DFT results

CaSn4Te5 (Imm2), (121) surface by r2SCAN+rVV10 -> surface formation energy 0.38 J/m^2
(01-12)-oriented Mo3O12Sc2 surface (R-3c, No. 167) by r²SCAN -> surface formation energy 0.36 J/m^2
(1 0 -1)-oriented CsGeTe2 surface (P2_1/c, No. 14) by r2SCAN+rVV10 (remark: perhaps lowered by a distortion) -> surface formation energy 0.31 J/m^2
LiSc2Zn4Al (P4/mmm), (100) surface by GGA-PBEsol -> surface formation energy 1.31 J/m^2
(2 1 0)-oriented antiperovskite BiCa3N surface by r²SCAN -> surface formation energy 1.05 J/m^2
Cr3Ga (Fm-3m), (100) surface by r²SCAN -> surface formation energy 1.92 J/m^2
TaP (I41md), (102) surface by r²SCAN -> surface formation energy 2.66 J/m^2
(10-13)-oriented B3BiC3PdSc2 surface (P-6, No. 174) by r²SCAN -> surface formation energy 1.67 J/m^2
(1 0 1)-oriented PSe surface (P2_1/c, No. 14) by r2SCAN+rVV10 -> surface formation energy 0.15 J/m^2
(1 1 0)-oriented Ag12Al4Ge16Mg13 surface (I-43m, No. 217) by GGA-PBEsol -> surface formation energy 0.68 J/m^2
(1 1 1)-oriented AuH3K surface (P4/mbm, No. 127) by r2SCAN+rVV10 -> surface formation energy 0.37 J/m^2
Cs3SbTe4 (Pnma), (111) surface by r2SCAN+rVV10 -> surface formation energy 0.23 J/m^2
Cs2RbGaOS2 (P21/c), (010) surface by r²SCAN -> surface formation energy 0.22 J/m^2
(1 1 2)-oriented As4Cd surface (P4_12_12, No. 92) by r2SCAN+rVV10 -> surface formation energy 0.65 J/m^2
(0001)-oriented Ga4HN4Na surface (P3m1, No. 156) by r²SCAN (remark: may be polar) -> surface formation energy 1.10 J/m^2
(1 0 0)-oriented Pt2SSn2Te surface (P2_1, No. 4) by r2SCAN+rVV10 -> surface formation energy 0.66 J/m^2
(2 0 -1)-oriented Na4Pd2SSe2Te surface (Cm, No. 8) by r2SCAN+rVV10 -> surface formation energy 0.48 J/m^2
Ni2Cu2H3 (Cmmm), (021) surface, no spin by r²SCAN -> surface formation energy 0.81 J/m^2
(1 0 7)-oriented Ag4Ba3Ga4 surface (Immm, No. 71) by r²SCAN -> surface formation energy 0.62 J/m^2
(1 1 0)-oriented Ni2O7Y2 surface (Fd-3m, No. 227), spin-restricted by r2SCAN+U (remark: may be polar) -> surface formation energy 1.53 J/m^2
(2 0 1)-oriented HfInO6Ta surface (P4_2nm, No. 102) by r²SCAN -> surface formation energy 1.50 J/m^2
(0 0 1)-oriented PbS5 surface (P2_1/m, No. 11) by r2SCAN+rVV10 -> surface formation energy 0.15 J/m^2
(1 0 0)-oriented Be4CoCu3 surface (Im-3m, No. 229) by r²SCAN -> surface formation energy 2.30 J/m^2
(1 1 -1)-oriented AsGa3S3 surface (Cm, No. 8) by r2SCAN+rVV10 -> surface formation energy 0.59 J/m^2
(0001)-oriented Al5SiY3 surface (P-62m, No. 189) by GGA-PBEsol -> surface formation energy 1.44 J/m^2
Ta2H3 (R-3c), (10-11) surface by r²SCAN -> surface formation energy 0.62 J/m^2
(1 0 3)-oriented B2C2Y surface (I4/mcm, No. 140) by r²SCAN -> surface formation energy 1.86 J/m^2
(3 1 0)-oriented AlDyO6W surface (Pna2_1, No. 33) by r²SCAN -> surface formation energy 1.06 J/m^2
(1 0 0)-oriented BDy3Pb surface (Pm-3m, No. 221) by r²SCAN -> surface formation energy 1.14 J/m^2
(1 0 0)-oriented α-Si4Zr5 surface by r²SCAN -> surface formation energy 2.00 J/m^2
(0 1 1)-oriented Pt5Si3 surface (Pbam, No. 55) by r²SCAN (remark: perhaps lowered by a distortion) -> surface formation energy 1.17 J/m^2
(10-12)-oriented As2Sc3Te surface (P6_3/mmc, No. 194) by r²SCAN -> surface formation energy 1.00 J/m^2